First-principles data

Formula & Symmetry & Method & G [GPa] & Young's modulus (Y) [GPa] \\
\hline
CuBeGaSe$_3$ & No. 8 & r²SCAN & 38 & 97 \\
pilsenite (Bi$_4$Te$_3$) & - & r2SCAN+D4 & 20 & 51 \\
SmPtSn & No. 189 & r²SCAN & 56 & 145 \\
dreyerite (BiVO$_4$) & - & r²SCAN & 38 & 103 \\
Cu$_3$GeH & No. 221 & r2SCAN+rVV10 & 35 & 97 \\
Sr$_2$CuO$_4$ & No. 139 & r²SCAN & 67 & 170 \\
TiRh$_2$ & No. 65 & r²SCAN & 96 & 253 \\
NaTl3Th2Te6 & C2/m & r2SCAN+rVV10 & 16 & 41 \\
Bi$_{24}$V$_2$O$_{41}$ & No. 16 & GGA-PBEsol & 29 & 73 \\
Sc$_6$Se$_2$S$_3$ & No. 12 & GGA-PBEsol & 43 & 112 \\
Ca$_2$YW$_2$O$_8$(AsO$_4$) & No. 88 & r2SCAN+rVV10 & 46 & 122 \\
CuHg$_2$BS$_4$ & No. 121 & r2SCAN+rVV10 & 18 & 50 \\
B2 RuSi & - & r²SCAN & 122 & 321 \\
TmMn$_6$Ga$_2$Sn$_4$ & No. 191 & r²SCAN & 55 & 130 \\
Cd$_2$AsI & No. 33 & r²SCAN & 10 & 26 \\
Sc$_4$N$_3$ & No. 166 & r²SCAN & 89 & 221 \\
BaCuCl$_3$ & No. 63 & r2SCAN+rVV10 & 15 & 40 \\
KAgZrTe$_3$ & No. 63 & r²SCAN & 16 & 40 \\
MnNi$_2$ & No. 141 & r²SCAN & 85 & 219 \\
NiInCr$_4$Se$_8$ & No. 216 & r²SCAN & 32 & 84 \\
Ge$_3$As$_2$P & No. 12 & r2SCAN+rVV10 & 26 & 62 \\
Gd3ONSe2 & C2/m & r²SCAN & 42 & 107 \\
ZrAuIn & No. 189 & r²SCAN & 43 & 115 \\
pyrochlore Lu$_2$V$_2$O$_7$ & - & r²SCAN & 99 & 258 \\